Simulation summary

At the v2-sregTM level, Rh2MnAl (P4/mmm) shows a density of electronic states g(E) within roughly 0.2 eV on either side of the Fermi level of 0.505 states/eV per atom, an average Fermi velocity of 3.078 10⁵ m/s, a spin polarisation of the electronic states near the Fermi level of 56.95 % and a highest spin magnetic moment among all atomic sites of 3.500 μB.
According to HISS, AlRu (P2$_{1}$3) (constrained to the PtAl lattice) has a density of electronic states g(E) within roughly 0.2 eV on either side of the Fermi level of 0.528 states/eV per atom.
According to HSE06, NiNbTi (I4mm) has a density of electronic states g(E) within roughly 0.2 eV on either side of the Fermi level of 0.403 states/eV per atom and an average Fermi velocity of 4.465 10⁵ m/s.
According to GW (G₀W₀@PBE), tetragonal IrTi has a density of electronic states g(E) within roughly 0.2 eV on either side of the Fermi level of 0.762 states/eV per atom and an average Fermi velocity of 4.754 10⁵ m/s.
According to r²SCAN, CoRhMo$_{2}$ (Pmmm) (+2.4% strain applied along the [001] axis) has a density of electronic states g(E) within roughly 0.2 eV on either side of the Fermi level of 0.589 states/eV per atom, an average Fermi velocity of 4.892 10⁵ m/s, an E$_{strained}$ − E$_{unstrained}$ of 10.28 meV/atom and a uniaxial stress σ (positive in tension) of 9.606 GPa.
At the vdW-DF-cx level, Ni$_{5}$Zr (Cmmm) shows a density of electronic states g(E) within roughly 0.2 eV on either side of the Fermi level of 0.993 states/eV per atom.
At the HSE06 level, SnCu$_{4}$Co (F$\bar{4}$3m) (remark: not the ground state) shows a density of electronic states g(E) within roughly 0.2 eV on either side of the Fermi level of 0.363 states/eV per atom, a spin polarisation of the electronic states near the Fermi level of -9.03 %, a Hill-averaged shear modulus G$_{H}$ of 35.74 GPa, a VRH Young's modulus of 96.59 GPa, an elastic stiffness constant C$_{11}$ of 153.0 GPa and an elastic stiffness constant C$_{12}$ of 85.95 GPa.
At the HSE06 level, Y3Ni2CuAl3 (P-62m) shows a density of electronic states g(E) within roughly 0.2 eV on either side of the Fermi level of 0.512 states/eV per atom.
According to r²SCAN, Sc3LiIn3Si2 (P-62m) has a density of electronic states g(E) within roughly 0.2 eV on either side of the Fermi level of 0.434 states/eV per atom.
According to HSE03, Al$_{2}$GaFe$_{3}$ (P4/mmm) (remark: doubtful: it relaxed to a cell whose proportions differ from the given one's by over 8%) has a density of electronic states g(E) within roughly 0.2 eV on either side of the Fermi level of 0.299 states/eV per atom, a spin polarisation of the electronic states near the Fermi level of -32.80 % and a highest spin magnetic moment among all atomic sites of 2.878 μB.
According to PBEsol+SOC, SrHfSb (I4/mmm) has a density of electronic states g(E) within roughly 0.2 eV on either side of the Fermi level of 0.928 states/eV per atom.
According to r²SCAN, NiFe$_{7}$ (R$\bar{3}$m) has a density of electronic states g(E) within roughly 0.2 eV on either side of the Fermi level of 0.459 states/eV per atom, a spin polarisation of the electronic states near the Fermi level of -44.38 % and a highest spin magnetic moment among all atomic sites of 2.956 μB.
At the MS1 level, Rh$_{4}$ZrMg$_{3}$ (P4/mmm) shows a density of electronic states g(E) within roughly 0.2 eV on either side of the Fermi level of 0.351 states/eV per atom.
At the SCAN level, Mg2V4CN (P-3m1) shows a density of electronic states g(E) within roughly 0.2 eV on either side of the Fermi level of 0.580 states/eV per atom.
According to HISS, MgAsTe (Pmn2$_{1}$) has a density of electronic states g(E) within roughly 0.2 eV on either side of the Fermi level of 0.306 states/eV per atom.
According to HSE06, Sn$_{2}$Ru (I4/mcm) (+2% (110) biaxial strain, out-of-plane dimension fixed) has a density of electronic states g(E) within roughly 0.2 eV on either side of the Fermi level of 0.480 states/eV per atom, an E$_{strained}$ − E$_{unstrained}$ of 14.93 meV/atom and an average in-plane stress (tensile positive) of 5.870 GPa.